Computed values

When the Ge(SiH3)(OH)2-SiH3 cluster model of SiGe at the second transition state of germanium–silicon bond scission by HF2⁻ in aqueous medium (no further explicit waters, etchant at 1 mol/L, associative path; at this point: Ge-Si breaks) is calculated with ωB97M-V/SMD//B3LYP-D4, the bond order (Wiberg) of the Ge–Si linkage to the departing fragment is 0.06, the IAO charge on the central Ge atom is 1.37 e and the IAO atomic charge on the departing Si atom is -0.28 e.
We ran ωB97M-V/SMD//B3LYP-D4 on the first transition state in the aqueous oxidation of the Ge-Si bond of GeF3-SiH3 (a cluster model of SiGe) by peracetic acid (3 further explicit waters, etchant at 1 mol/L, multistep oxidation; at this point: Si-O forms, Ge-Si breaks and H transfer) and found that its bond order (Wiberg) of the Ge–Si linkage to the departing fragment is 0.88, its IAO charge on the central Ge atom is 1.46 e and its IAO atomic charge on the departing Si atom is 0.50 e.
When the first transition state in the aqueous cleavage of the Ge-Si bond of Ge(OSiH3)3-SiH3 (a cluster model of SiGe under its native oxide) by OH⁻ (3 further explicit waters, etchant at 1 mol/L, associative path; at this point: Ge-O forms and H transfer) is calculated with ωB97M-V/SMD//B3LYP-D4, the bond order (Wiberg) of the Ge–Si linkage to the departing fragment is 0.91, the IAO charge on the central Ge atom is 1.29 e, the IAO atomic charge on the departing Si atom is 0.46 e and the WBI of the forming Ge–O bond is 0.17.
We ran ωB97M-V/SMD//B3LYP-D4 on the first intermediate in the aqueous oxidation of the Ge-Si bond of Ge(OH)2F-SiH3 (a cluster model of SiGe) by H2O2 (3 further explicit waters, etchant at 1 mol/L, multistep oxidation; at this point: with the bond whole) and found that its bond order (Wiberg) of the Ge–Si linkage to the departing fragment is 0.65, its IAO charge on the central Ge atom is 1.15 e and its IAO atomic charge on the departing Si atom is 0.70 e.
When the transition state in the aqueous cleavage of the Ge-Si bond of GeH(SiH3)(OH)-SiH3 (a cluster model of SiGe) by water (3 further explicit waters, in pure water, direct path with no adduct; at this point: Ge-O forms, Ge-Si breaks and H transfer) is calculated with ωB97M-V/SMD//B3LYP-D4, the bond order (Wiberg) of the Ge–Si linkage to the departing fragment is 0.21, the IAO charge on the central Ge atom is 0.92 e, the IAO atomic charge on the departing Si atom is -0.23 e and the WBI of the forming Ge–O bond is 0.54.
We ran ωB97M-V/SMD//B3LYP-D4 on TS1 for Ge-Si cleavage of Ge(SiH3)(OH)2-SiH3 (SiGe cluster model) by aqueous F⁻ (3 further explicit waters, etchant at 1 mol/L, associative path; at this point: Ge-F forms) and found that its bond order (Wiberg) of the Ge–Si linkage to the departing fragment is 0.94, its IAO charge on the central Ge atom is 0.87 e, its IAO atomic charge on the departing Si atom is 0.40 e and its WBI of the forming Ge–F bond is 0.07.
We ran ωB97M-V/SMD//B3LYP-D4 on the first transition state in the aqueous oxidation of the Ge-Si bond of GeHF2-SiH3 (a cluster model of SiGe) by peracetic acid (3 further explicit waters, etchant at 1 mol/L, multistep oxidation; at this point: Si-O forms and H transfer) and found that its bond order (Wiberg) of the Ge–Si linkage to the departing fragment is 0.91, its IAO charge on the central Ge atom is 1.09 e and its IAO atomic charge on the departing Si atom is 0.53 e.
When the second transition state in the aqueous oxidation of the Ge-Si bond of GeH-Si at a corner of a ten-atom cage cut from silicon and capped with H, as on a (111) face, with Si elsewhere (a cluster model of SiGe) by H2O2 (3 further explicit waters, etchant at 1 mol/L, multistep oxidation; at this point: Ge-O forms, Ge-Si breaks, O-O breaks and 2 H transfers) is calculated with ωB97M-V/SMD//B3LYP-D4, the bond order (Wiberg) of the Ge–Si linkage to the departing fragment is 0.56, the IAO charge on the central Ge atom is -0.21 e, the IAO atomic charge on the departing Si atom is 0.66 e and the WBI of the forming Ge–O bond is 0.13.
When the third transition state in the aqueous oxidation of the Ge-Si bond of Ge(OSiH3)(SiH3)2-SiH3 (a cluster model of SiGe under its native oxide) by HO2⁻ (3 further explicit waters, etchant at 1 mol/L, multistep oxidation; at this point: Ge-O forms, Ge-Si breaks, O-O breaks and H transfer) is calculated with ωB97M-V/SMD//B3LYP-D4, the bond order (Wiberg) of the Ge–Si linkage to the departing fragment is 0.35, the IAO charge on the central Ge atom is 0.13 e, the IAO atomic charge on the departing Si atom is 0.85 e and the WBI of the forming Ge–O bond is 0.12.
We ran ωB97M-V/SMD//B3LYP-D4 on the transition state in the aqueous cleavage of the Ge-Si bond of GeH(SiH3)2-SiH3 (a cluster model of SiGe) by HF2⁻ (3 further explicit waters, etchant at 1 mol/L, direct path with no adduct; at this point: Si-F forms, Ge-F forms, Ge-Si breaks and H transfer) and found that its bond order (Wiberg) of the Ge–Si linkage to the departing fragment is 0.20, its IAO charge on the central Ge atom is 0.43 e, its IAO atomic charge on the departing Si atom is -0.02 e and its WBI of the forming Ge–F bond is 0.46.